When B1 LaS is calculated with DFT (r2SCAN), the density is 5.56 g/cm³, the energy above competing phases is -132 meV/atom, the cohesive energy is 5.88 eV/atom and the states at Fermi level is 0.59 per eV per atom. Experimentally, it has a density of 5.61 g/cm³ (cubic, 298 K) and a cohesive energy of 281.16 kcal/mol.
When cubic ordered CdTe0.875Se0.125 [F-43m] is calculated with r²SCAN+rVV10, the density is 5.74 g/cm³, the energy above competing phases is 7 meV/atom and the cohesive energy is 2.45 eV/atom.
When Y5BiP4 [I4/m] is calculated with r²SCAN+rVV10, the density is 5.29 g/cm³, the energy above competing phases is 67 meV/atom, the cohesive energy is 5.52 eV/atom and the states at Fermi level is 0.09 per eV per atom.
When orthorhombic AuY4Te3 [Cmmm] is calculated with r²SCAN+rVV10, the density is 6.80 g/cm³, the energy above competing phases is 31 meV/atom, the cohesive energy is 4.98 eV/atom and the states at Fermi level is 0.62 per eV per atom.
When tetragonal GaTc2Zr3 [P4/mmm] is calculated with DFT (r2SCAN), the density is 8.28 g/cm³, the energy above competing phases is -17 meV/atom and the states at Fermi level is 0.46 per eV per atom.
When Ti2CrB2 [P4/mbm] is calculated with DFT (PBEsol), the density is 5.40 g/cm³, the energy above competing phases is 26 meV/atom and the states at Fermi level is 0.57 per eV per atom.
We ran DFT (r2SCAN) on monoclinic Ga7Au4Y3 [C2/m] and found that its density is 9.61 g/cm³, its energy above competing phases is 2 meV/atom, its cohesive energy is 3.96 eV/atom and its states at Fermi level is 0.28 per eV per atom.
We ran DFT (r2SCAN) on triclinic NiAgF6 [P-1] and found that its density is 4.81 g/cm³, its energy above competing phases is -19 meV/atom and its cohesive energy is 3.18 eV/atom.
We ran r²SCAN+rVV10 on HgInPSe [R3m] and found that its density is 6.54 g/cm³, its energy above competing phases is 29 meV/atom and its cohesive energy is 2.72 eV/atom.
We ran DFT (r2SCAN) on monoclinic ordered AgInTe0.5S1.5 [C2] and found that its density is 5.20 g/cm³, its energy above competing phases is 21 meV/atom and its cohesive energy is 3.22 eV/atom.
When rhombohedral LaCr3B4O12 [R32] is calculated with r²SCAN+U, the density is 4.40 g/cm³ and the energy above competing phases is 8 meV/atom.
When rhombohedral HfSr4O6 [R-3c] is calculated with DFT (r2SCAN), the density is 6.02 g/cm³, the energy above competing phases is 66 meV/atom and the cohesive energy is 6.00 eV/atom.
When CuCrO2 [R-3m] is calculated with r²SCAN+U, the density is 5.62 g/cm³ and the energy above competing phases is -50 meV/atom.
When Ta2Te2S [P21/m] is calculated with DFT (r2SCAN), the density is 9.45 g/cm³, the energy above competing phases is 64 meV/atom, the cohesive energy is 5.30 eV/atom and the states at Fermi level is 0.34 per eV per atom.
When CuMg2InSe4 [I-42m] is calculated with DFT (r2SCAN), the density is 4.43 g/cm³, the energy above competing phases is 20 meV/atom and the cohesive energy is 3.47 eV/atom.
We ran DFT (r2SCAN) on tetragonal Ti5SiSb2 [I4/mcm] and found that its density is 6.14 g/cm³, its energy above competing phases is -35 meV/atom, its cohesive energy is 4.85 eV/atom and its states at Fermi level is 0.79 per eV per atom.
When wurtzite MgTe is calculated with DFT (r2SCAN), the density is 3.73 g/cm³, the energy above competing phases is -526 meV/atom and the cohesive energy is 3.05 eV/atom. Experimentally, it has a density of 3.85 g/cm³ (wurtzite). Experimentally, MgTe (phase not stated) has a cohesive energy of 132 kcal/mol (four-coordinate structure).
When orthorhombic Ti4CN [Imma] is calculated with DFT (r2SCAN), the density is 4.69 g/cm³, the energy above competing phases is 36 meV/atom, the cohesive energy is 6.26 eV/atom and the states at Fermi level is 0.48 per eV per atom.
We ran r²SCAN+rVV10 on orthorhombic GeO [P212121] and found that its density is 4.95 g/cm³, its energy above competing phases is 212 meV/atom and its cohesive energy is 4.67 eV/atom.
We ran r²SCAN+rVV10 on trigonal ScY2N3 [P-3m1] and found that its density is 5.44 g/cm³, its energy above competing phases is 51 meV/atom and its cohesive energy is 6.61 eV/atom.
We ran r²SCAN+rVV10 on tetragonal Cu2CaO2 [I41/amd] and found that its density is 5.15 g/cm³, its energy above competing phases is 87 meV/atom and its cohesive energy is 4.80 eV/atom.
We ran r²SCAN+rVV10 on CsNdMnS3 [Cmcm] and found that its density is 4.12 g/cm³ and its energy above competing phases is 21 meV/atom.
We ran DFT (r2SCAN) on orthorhombic Ti3GeO8 [C222] and found that its density is 4.26 g/cm³, its energy above competing phases is 30 meV/atom and its cohesive energy is 6.31 eV/atom.
When LiGeSbTe3 [P3m1] is calculated with r²SCAN+rVV10, the density is 5.85 g/cm³, the energy above competing phases is 34 meV/atom and the cohesive energy is 3.00 eV/atom.
We ran DFT (r2SCAN) on monoclinic Sc5Se6 [C2/m] and found that its density is 4.82 g/cm³, its energy above competing phases is 21 meV/atom, its cohesive energy is 5.13 eV/atom and its states at Fermi level is 0.38 per eV per atom.
When tetragonal ordered Sn0.25Ge0.75 [P-4m2] is calculated with DFT (r2SCAN), the density is 5.42 g/cm³, the energy above competing phases is 48 meV/atom, the cohesive energy is 3.68 eV/atom and the states at Fermi level is 0.02 per eV per atom.
When rock-salt CaTe [Fm-3m] is calculated with DFT (r2SCAN), the density is 4.29 g/cm³, the energy above competing phases is -1006 meV/atom and the cohesive energy is 4.10 eV/atom. When CaTe (Fm-3m) is measured, the density is 4.33 g/cm³ (B1) and the cohesive energy is 662 kJ/mol (heats of formation).
When CoTe [P63/mmc] is calculated with DFT (r2SCAN), the density is 8.30 g/cm³, the energy above competing phases is 86 meV/atom, the cohesive energy is 3.54 eV/atom and the states at Fermi level is 0.31 per eV per atom. Measurements on it find a density of 8.77 g/cm³ (B8).
We ran vdW-DF-cx on EuGe2-type CaSi2 [P-3m1] and found that its density is 2.54 g/cm³, its energy above competing phases is 14 meV/atom and its states at Fermi level is 0.18 per eV per atom. When CaSi2 (hexagonal, R-3m) is measured, the density is 2.456 g/cm³.
When orthorhombic SnHgAg2Se4 [Pmn21] is calculated with r²SCAN+rVV10, the density is 6.39 g/cm³, the energy above competing phases is 13 meV/atom, the cohesive energy is 2.91 eV/atom and the states at Fermi level is 0.00 per eV per atom. Measurements on it find a density of 6.523 g/cm³ (orthorhombic, calculated from X-ray data).
We ran DFT (r2SCAN) on Ca3Ir2O9 [R-3c] and found that its density is 6.45 g/cm³, its energy above competing phases is 150 meV/atom and its cohesive energy is 5.04 eV/atom.
When orthorhombic RaSb2O6 [Cmcm] is calculated with DFT (r2SCAN), the density is 7.57 g/cm³, the energy above competing phases is 51 meV/atom and the cohesive energy is 4.62 eV/atom.